Relaxed structures from a DFT study of interstitial Li at the As core of the 90° Shockley partial in GaAs (F-43m)

They can include metastable forms and reference structures, such as a clean host or a free molecule. Learned potentials proposed many of the starting structures, and made any amorphous part.

The defect in the dipole's cell (As288Ga288Li, charge -2, net moment 1 μB), relaxed in r2SCAN:
577
Lattice="19.6274 -19.6999 0.0151 21.968 19.6999 -0.0305 0 0 16.0337" pbc="T T T"
Ga 22.717 -15.99 0.013
As 22.621 -13.533 0.013
Ga 17.994 -12.711 0.012
Ga 24.902 -12.667 0.009
As 10.971 -10.266 0.015
As 17.963 -10.251 0.013
As 24.876 -10.226 0.011
Ga 20.284 -9.433 0.015
Ga 27.18 -9.418 0.001
As 20.316 -6.977 0.02
As 27.201 -6.976 0.018
Ga 29.508 -6.184 0.033
Ga 8.592 -6.116 0.016
Ga 15.694 -6.143 0.008
Ga 22.633 -6.149 0.021
As 8.5 -3.658 0.018
As 15.819 -3.687 0.007
As 22.744 -3.695 0.031
As 29.553 -3.741 0.039
Ga 3.814 -2.863 0.011
Ga 18.18 -2.872 0.019
Ga 25.062 -2.861 0.031
As 18.512 -0.427 0.021
As 25.337 -0.415 0.042
Ga 1.124 0.419 0.021
Ga 20.834 0.417 0.021
As 28.123 2.823 0.02
As 35.443 2.815 -0.006
As 21.134 2.867 0.017
As 14.35 3.004 0.002
Ga 23.471 3.698 0.022
Ga 16.634 3.75 0.013
As 30.583 6.08 0.011
As 16.706 6.184 0.011
As 23.577 6.157 0.012
Ga 32.92 6.936 -0.012
Ga 19 6.991 0.006
Ga 25.908 6.972 0.017
As 12.128 9.429 -0.007
As 19.022 9.437 0
As 25.943 9.436 0.002
Ga 14.432 10.206 0.011
Ga 21.319 10.264 -0.005
Ga 28.268 10.26 0.006
As 14.413 12.637 0.029
As 21.283 12.718 -0.017
As 28.244 12.726 -0.01
Ga 16.695 13.462 -0.021
Ga 23.584 13.544 -0.016
As 23.48 15.999 -0.028
Ga 31.869 -3.031 0.141
As 3.462 -0.411 0.08
Ga 7.908 0.405 0.062
Ga 30.534 3.579 0.053
Ga 13.872 0.623 0.284
As 32.411 -0.641 0.572
Ga 11.632 0.618 1.315
As 34.694 -0.624 1.713
Ga 12.171 -6.052 1.946
As 12.232 -3.568 1.858
As 10.96 2.94 1.905
As 16.983 -16.818 2.004
Ga 19.283 -15.982 2.015
As 19.168 -13.53 2.014
As 26.042 -13.497 1.997
Ga 14.46 -12.75 2.012
Ga 21.473 -12.708 2.016
As 14.459 -10.266 2.009
As 21.438 -10.254 2.016
As 28.302 -10.245 2.001
Ga 30.611 -9.488 2.013
Ga 9.81 -9.396 2.024
Ga 16.793 -9.435 2.019
Ga 23.741 -9.419 2.019
As 30.601 -7.065 2.026
As 16.831 -6.967 2.028
As 23.77 -6.97 2.022
As 9.823 -6.901 2.014
Ga 19.169 -6.154 2.027
Ga 26.078 -6.149 2.021
As 5.027 -3.667 2.024
As 19.29 -3.695 2.039
As 26.175 -3.698 2.029
Ga 35.116 -3.034 1.972
Ga 21.628 -2.86 2.035
Ga 28.489 -2.892 2.047
Ga 14.674 -2.81 1.99
As 21.906 -0.409 2.049
As 28.732 -0.435 2.01
Ga 24.247 0.427 2.044
Ga 39.323 0.432 1.98
As 4.235 2.877 2.002
As 17.708 2.864 2.017
As 24.614 2.873 2.03
Ga 34.135 3.565 1.986
Ga 20.013 3.695 2.023
Ga 26.995 3.668 2.041
Ga 6.487 3.763 1.966
Ga 13.204 3.827 1.979
As 27.074 6.141 2.021
As 34.092 6.069 1.984
As 13.264 6.246 2.009
As 20.123 6.151 2.012
Ga 29.427 6.932 2.028
Ga 8.699 7.025 1.955
Ga 15.571 6.986 2.014
Ga 22.432 6.984 2.015
As 15.58 9.419 2.017
As 22.47 9.443 2.003
As 29.457 9.425 2.006
Ga 17.87 10.238 2.006
Ga 24.784 10.272 2.003
As 17.838 12.682 1.995
As 24.761 12.733 1.993
Ga 20.121 13.52 1.99
Ga 27.078 13.572 1.997
As 20.021 15.971 1.975
Ga 22.296 16.814 1.977
As 21.998 19.273 1.99
Ga 32.902 -6.323 2.074
As 32.882 -3.91 2.145
Ga 7.345 -2.787 2.065
As 15.192 -0.399 2.072
Ga 4.656 0.429 2.069
Ga 17.481 0.408 2.05
As 31.693 2.77 2.082
As 7.038 -0.333 2.208
Ga 31.05 0.378 2.308
As 11.743 -0.359 3.641
Ga 35.72 0.398 3.82
Ga 11.184 -2.748 3.918
As 38.111 -0.43 3.899
Ga 9.851 3.812 3.934
As 20.44 -16.821 4.018
Ga 22.729 -15.988 4.025
As 15.67 -13.547 4.01
As 22.618 -13.537 4.02
Ga 17.991 -12.719 4.016
Ga 24.908 -12.708 4.016
As 10.974 -10.266 4.021
As 17.966 -10.259 4.018
As 24.867 -10.262 4.02
Ga 27.162 -9.453 4.011
Ga 13.296 -9.391 4.005
Ga 20.286 -9.437 4.021
As 20.325 -6.981 4.024
As 27.162 -7.021 4.025
As 13.315 -6.901 3.986
Ga 29.465 -6.272 4.027
Ga 15.671 -6.111 4.03
Ga 22.64 -6.146 4.026
Ga 8.669 -6.002 4.025
As 29.479 -3.86 4.041
As 36.246 -3.77 4.001
As 22.759 -3.694 4.03
As 15.763 -3.645 4.044
As 8.697 -3.493 4.032
Ga 3.79 -2.875 4.018
Ga 18.144 -2.853 4.039
Ga 25.08 -2.861 4.036
As 3.459 -0.418 4.023
As 25.361 -0.414 4.039
Ga 1.147 0.425 4.003
As 35.409 2.844 3.967
As 14.275 2.873 3.968
As 21.137 2.87 4.029
As 7.568 3.005 3.997
Ga 16.574 3.679 4.014
Ga 23.473 3.705 4.03
Ga 37.742 3.691 3.968
As 16.678 6.132 4.015
As 9.841 6.243 3.952
As 23.586 6.168 4.018
Ga 32.928 6.938 3.998
Ga 12.133 7.028 4.013
Ga 18.978 6.957 4.015
Ga 25.918 6.992 4.017
As 19.011 9.409 4.006
As 12.126 9.452 4.018
As 25.964 9.462 4.006
Ga 14.44 10.194 4.031
Ga 21.308 10.247 4.007
Ga 28.296 10.301 4.002
As 21.276 12.702 3.996
As 28.304 12.786 3.994
Ga 16.69 13.483 4.001
Ga 23.575 13.531 3.995
As 23.465 15.985 3.984
Ga 18.859 16.816 3.964
Ga 31.738 -3.037 4.128
As 18.478 -0.408 4.106
Ga 14.04 0.399 4.059
Ga 20.816 0.42 4.071
Ga 27.712 0.357 4.075
As 28.139 2.817 4.056
Ga 30.557 3.589 4.098
As 30.588 6.086 4.053
As 14.426 12.617 4.051
Ga 8.071 0.618 4.296
As 31.322 -0.666 4.497
Ga 10.306 0.608 5.337
As 34.862 -0.477 5.879
Ga 39.259 0.415 5.925
As 10.934 2.932 5.915
As 16.955 -16.827 6.008
Ga 19.265 -15.997 6.019
As 19.157 -13.539 6.023
As 26.041 -13.494 6.034
Ga 14.497 -12.71 6.014
Ga 21.465 -12.717 6.026
As 21.43 -10.261 6.027
As 14.478 -10.239 6.005
As 28.307 -10.246 6.014
Ga 30.609 -9.461 6.037
Ga 9.81 -9.395 6.024
Ga 16.809 -9.426 6.02
Ga 23.733 -9.428 6.022
As 16.847 -6.966 6.018
As 23.76 -6.979 6.032
As 30.601 -7.036 6.044
As 9.822 -6.902 6.027
Ga 19.182 -6.153 6.027
Ga 26.067 -6.167 6.032
Ga 12.168 -6.054 6.011
As 5.003 -3.698 6.013
As 19.306 -3.699 6.027
As 26.151 -3.725 6.043
As 12.219 -3.566 6.011
Ga 21.645 -2.864 6.034
Ga 28.444 -2.902 6.022
Ga 35.089 -2.942 5.987
Ga 7.307 -2.809 6.016
As 28.932 -0.525 5.983
As 21.957 -0.417 6.047
Ga 24.283 0.427 6.044
As 4.232 2.883 6.018
As 17.684 2.862 6.029
As 24.612 2.878 6.035
Ga 13.225 3.722 5.982
Ga 20.004 3.685 6.028
Ga 26.977 3.692 6.032
Ga 34.213 3.669 6.01
Ga 6.494 3.766 6.026
As 20.117 6.145 6.023
As 34.146 6.141 5.997
As 13.25 6.171 6.002
As 27.068 6.159 6.024
Ga 8.705 7.018 5.973
Ga 15.554 6.952 6.019
Ga 22.43 6.975 6.021
Ga 29.412 6.972 6.027
As 15.578 9.388 6.027
As 22.467 9.434 6.012
As 29.45 9.451 6.012
Ga 17.868 10.221 6.009
Ga 24.781 10.257 6.011
As 17.843 12.666 5.995
As 24.752 12.716 5.999
Ga 20.118 13.529 5.994
Ga 27.066 13.547 5.993
As 20.015 15.986 5.975
Ga 22.294 16.827 5.983
As 21.99 19.288 5.965
Ga 32.904 -6.285 6.062
As 32.876 -3.862 6.096
Ga 14.628 -2.781 6.07
As 6.755 -0.398 6.1
Ga 4.479 0.42 6.059
Ga 17.295 0.419 6.099
As 31.894 2.792 6.093
As 14.904 -0.33 6.215
Ga 32.589 0.392 6.243
As 10.197 -0.383 7.644
Ga 10.81 -2.772 7.918
Ga 35.946 0.375 7.865
Ga 9.866 3.783 7.935
As 20.428 -16.823 8.026
Ga 22.717 -15.99 8.03
As 15.674 -13.536 8.022
As 22.62 -13.533 8.03
Ga 17.994 -12.711 8.03
Ga 24.902 -12.668 8.026
As 10.974 -10.258 8.031
As 17.964 -10.25 8.03
As 24.876 -10.226 8.028
Ga 13.306 -9.42 8.014
Ga 20.285 -9.432 8.033
Ga 27.18 -9.418 8.018
As 20.319 -6.975 8.037
As 27.2 -6.976 8.034
As 13.347 -6.945 7.994
Ga 29.506 -6.18 8.049
Ga 8.592 -6.115 8.033
Ga 15.696 -6.141 8.026
Ga 22.637 -6.148 8.039
As 36.241 -3.794 7.976
As 8.501 -3.658 8.036
As 15.821 -3.685 8.024
As 22.752 -3.693 8.045
As 29.548 -3.735 8.042
Ga 3.813 -2.862 8.028
Ga 18.182 -2.87 8.036
Ga 25.073 -2.86 8.043
As 18.515 -0.426 8.038
As 25.392 -0.416 8.034
As 38.249 -0.438 7.967
Ga 1.119 0.419 8.036
Ga 20.839 0.417 8.035
Ga 27.767 0.378 7.975
As 28.151 2.833 8.015
As 35.439 2.815 7.991
As 7.625 2.886 8.006
As 21.136 2.867 8.036
As 14.35 3.005 8.02
Ga 30.556 3.605 8.045
Ga 23.474 3.698 8.039
Ga 37.744 3.703 7.995
Ga 16.634 3.751 8.032
As 30.588 6.099 8.015
As 9.835 6.216 7.973
As 16.706 6.185 8.03
As 23.578 6.158 8.03
Ga 32.927 6.948 8.001
Ga 12.132 6.998 8.004
Ga 18.999 6.991 8.025
Ga 25.911 6.968 8.033
As 12.126 9.428 8.016
As 19.021 9.437 8.02
As 25.944 9.433 8.021
Ga 14.434 10.192 8.026
Ga 21.318 10.265 8.013
Ga 28.268 10.262 8.019
As 14.418 12.618 8.04
As 21.282 12.719 8.002
As 28.244 12.727 8.007
Ga 16.691 13.467 7.991
Ga 23.583 13.545 8.002
As 23.479 16 7.99
Ga 18.858 16.798 7.982
As 3.459 -0.411 8.096
Ga 7.909 0.404 8.08
Ga 31.867 -3.035 8.151
Ga 13.871 0.624 8.302
As 32.416 -0.635 8.491
Ga 11.632 0.618 9.333
As 34.708 -0.616 9.71
As 12.233 -3.568 9.875
As 10.96 2.94 9.923
As 16.977 -16.821 10.019
Ga 19.278 -15.984 10.031
As 19.166 -13.531 10.032
As 26.042 -13.495 10.014
Ga 14.461 -12.752 10.028
Ga 21.472 -12.708 10.033
As 14.46 -10.267 10.026
As 21.439 -10.254 10.034
As 28.301 -10.242 10.019
Ga 30.606 -9.477 10.034
Ga 9.813 -9.394 10.04
Ga 16.794 -9.436 10.036
Ga 23.742 -9.418 10.037
As 30.597 -7.052 10.047
As 16.833 -6.967 10.045
As 23.774 -6.968 10.041
As 9.824 -6.9 10.033
Ga 19.171 -6.153 10.044
Ga 12.172 -6.051 9.963
Ga 26.082 -6.146 10.039
As 5.026 -3.667 10.041
As 26.18 -3.695 10.045
Ga 35.096 -3.032 9.983
Ga 21.633 -2.86 10.05
Ga 14.675 -2.81 10.007
Ga 24.27 0.424 10.035
Ga 39.299 0.425 9.986
As 4.235 2.878 10.019
As 17.709 2.865 10.035
As 24.627 2.87 10.043
Ga 27.015 3.65 10.042
Ga 34.133 3.555 9.989
Ga 20.014 3.695 10.04
Ga 6.487 3.764 9.984
Ga 13.203 3.827 9.997
As 27.08 6.129 10.037
As 34.094 6.064 9.995
As 13.264 6.246 10.028
As 20.124 6.152 10.03
Ga 29.424 6.943 10.027
Ga 8.699 7.028 9.974
Ga 15.571 6.987 10.034
Ga 22.433 6.984 10.031
As 15.579 9.419 10.038
As 22.47 9.444 10.02
As 29.457 9.432 10.02
Ga 17.868 10.243 10.022
Ga 24.784 10.272 10.02
As 17.833 12.688 10.011
As 24.761 12.733 10.01
Ga 20.117 13.524 10.005
Ga 27.077 13.571 10.014
As 20.014 15.975 9.988
Ga 22.29 16.816 9.991
As 21.982 19.274 9.998
Ga 32.905 -6.331 10.074
As 32.873 -3.932 10.148
As 19.294 -3.695 10.054
Ga 28.496 -2.89 10.058
Ga 7.344 -2.787 10.082
As 15.193 -0.399 10.088
As 21.921 -0.41 10.056
As 28.734 -0.433 10.062
Ga 4.653 0.429 10.085
Ga 17.482 0.408 10.066
As 31.685 2.776 10.072
As 7.035 -0.333 10.225
Ga 31.053 0.355 10.212
As 11.744 -0.359 11.658
Ga 35.705 0.365 11.835
Ga 11.184 -2.749 11.935
As 38.116 -0.429 11.925
As 20.438 -16.82 12.034
Ga 22.729 -15.985 12.041
As 15.665 -13.556 12.027
As 22.62 -13.533 12.037
Ga 17.987 -12.724 12.033
Ga 24.911 -12.7 12.034
As 10.978 -10.265 12.039
As 17.964 -10.263 12.035
As 24.875 -10.251 12.038
Ga 13.299 -9.391 12.022
Ga 20.285 -9.44 12.038
Ga 27.171 -9.432 12.029
As 20.323 -6.983 12.041
As 27.183 -6.995 12.044
As 13.316 -6.901 12.003
Ga 29.486 -6.214 12.05
Ga 15.672 -6.111 12.046
Ga 22.639 -6.149 12.044
Ga 8.669 -6.003 12.043
As 36.237 -3.759 12.016
As 22.758 -3.697 12.047
As 8.696 -3.494 12.049
Ga 3.787 -2.874 12.033
As 3.452 -0.418 12.037
Ga 1.136 0.424 12.013
As 35.399 2.82 11.974
As 14.276 2.873 11.985
As 21.142 2.869 12.043
As 7.568 3.007 12.013
Ga 16.574 3.68 12.031
Ga 23.48 3.701 12.044
Ga 37.73 3.68 11.984
Ga 9.851 3.814 11.951
As 16.678 6.134 12.034
As 9.842 6.245 11.969
As 23.589 6.165 12.033
Ga 32.948 6.939 12.014
Ga 12.133 7.032 12.029
Ga 18.978 6.959 12.031
Ga 25.921 6.988 12.031
As 19.01 9.412 12.022
As 12.127 9.457 12.033
As 25.965 9.459 12.021
Ga 14.439 10.205 12.05
Ga 21.307 10.249 12.023
Ga 28.296 10.299 12.02
As 21.273 12.705 12.011
As 28.304 12.785 12.012
Ga 16.685 13.494 12.016
Ga 23.572 13.533 12.01
As 23.461 15.987 11.998
Ga 18.855 16.821 11.98
As 29.506 -3.786 12.071
As 15.764 -3.645 12.06
Ga 31.769 -2.965 12.122
Ga 18.146 -2.853 12.054
Ga 25.08 -2.874 12.057
As 32.274 -0.615 12.056
As 18.482 -0.409 12.118
As 25.332 -0.424 12.054
Ga 14.041 0.398 12.076
Ga 20.822 0.419 12.079
As 28.155 2.803 12.083
Ga 30.577 3.673 12.077
As 30.591 6.134 12.067
As 14.422 12.628 12.067
Ga 27.672 0.309 12.157
Ga 8.07 0.618 12.312
Li 30.378 0.962 12.896
Ga 10.306 0.609 13.353
Ga 39.265 0.411 13.945
As 10.934 2.932 13.931
As 16.952 -16.831 14.025
Ga 19.262 -15.998 14.035
As 19.157 -13.54 14.04
Ga 14.49 -12.723 14.032
Ga 21.465 -12.716 14.042
As 21.432 -10.26 14.044
As 14.473 -10.249 14.023
As 28.31 -10.239 14.03
Ga 9.812 -9.398 14.043
Ga 16.805 -9.432 14.037
Ga 23.734 -9.425 14.039
As 16.844 -6.971 14.035
As 23.762 -6.977 14.049
As 9.822 -6.905 14.044
Ga 19.179 -6.156 14.043
Ga 12.168 -6.055 14.028
As 5.002 -3.698 14.029
As 19.303 -3.701 14.044
As 12.219 -3.567 14.028
Ga 35.102 -2.933 14.019
Ga 7.305 -2.809 14.032
As 34.937 -0.468 13.969
As 4.232 2.884 14.033
As 17.685 2.861 14.044
Ga 34.227 3.631 14.02
Ga 13.225 3.722 13.998
Ga 20.005 3.684 14.042
Ga 6.494 3.768 14.042
As 20.118 6.144 14.037
As 34.137 6.112 14.019
As 13.251 6.171 14.017
As 27.066 6.156 14.041
Ga 8.707 7.023 13.989
Ga 15.553 6.958 14.037
Ga 22.431 6.974 14.036
As 15.576 9.396 14.046
As 22.466 9.433 14.027
As 29.45 9.449 14.033
Ga 17.868 10.224 14.024
Ga 24.781 10.257 14.025
As 17.84 12.669 14.01
As 24.751 12.716 14.014
Ga 20.117 13.529 14.011
Ga 27.065 13.547 14.01
As 20.013 15.986 13.991
Ga 22.292 16.827 14
As 21.994 19.288 13.986
As 26.043 -13.491 14.051
Ga 30.61 -9.45 14.05
As 30.607 -7.022 14.059
Ga 32.905 -6.257 14.079
Ga 26.069 -6.161 14.051
As 32.877 -3.831 14.108
As 26.156 -3.72 14.069
Ga 21.642 -2.867 14.051
Ga 28.448 -2.884 14.068
Ga 14.628 -2.782 14.086
As 28.876 -0.516 14.121
As 6.753 -0.398 14.115
As 21.946 -0.418 14.062
Ga 4.476 0.421 14.073
Ga 17.298 0.418 14.114
Ga 24.265 0.428 14.067
As 31.874 2.775 14.124
As 24.614 2.876 14.051
Ga 26.983 3.689 14.06
Ga 29.406 6.97 14.064
As 14.906 -0.331 14.23
Ga 32.608 0.304 14.295
As 10.197 -0.383 15.659
Ga 10.809 -2.773 15.934
Ga 35.995 0.385 15.947
As 20.428 -16.823 16.042
As 15.674 -13.535 16.041
Ga 13.303 -9.425 16.03
As 13.345 -6.949 16.01
As 36.251 -3.801 15.999
As 38.283 -0.44 16.004
Ga 27.68 0.371 16.001
As 7.625 2.887 16.022
Ga 37.748 3.706 16.013
Ga 9.867 3.783 15.951
As 9.836 6.217 15.988
Ga 12.133 6.998 16.017
Ga 18.866 16.794 16.005
